an optimally tuned hybrid with spin-orbit coupling run on ZnSe2 in P-421m finished: computed band gap = 2.5 eV
HSE06 run on K2Cu2ZrS4 in C2/m finished: computed band gap = 0.8 eV
r2SCAN run on Pt4Cu7 in P-1 finished: computed band gap = 0.0 eV
DD-RSH-CAM with spin-orbit coupling run on Ag2HgSiSe4 in I-42m finished: computed band gap = 1.2 eV
r2SCAN run on Ti3Pd12Hg in P4/mmm finished: computed band gap = 0.0 eV
r2SCAN+rVV10 run on ZrSiTe in P4/nmm finished: computed band gap = 0.0 eV
r2SCAN run on Na5Hf2F13 in C2/m finished: computed band gap = 7.6 eV
DD-r2SCANH with spin-orbit coupling run on MoN2 in Fd-3m finished: computed band gap = 0.7 eV
r2SCAN run on 6H-Ba3ZnIr2O9 (remark: without spin-orbit coupling) finished: computed band gap = 0.1 eV
HSE06 run on wurtzite-stannite Cu2HgGeS4 in Pmn21 finished: computed band gap = 1.2 eV; vs measured: band gap = 1.6 eV (high-temperature orthorhombic)
HSE06 run on Bi2Ti4O11 in C2/c finished: computed band gap = 3.6 eV; vs measured: optical gap = 3.24 eV (monoclinic, powder, UV-Vis diffuse reflectance)
HSE06 run on Bi2MgO4 in C2/m finished: computed band gap = 3.2 eV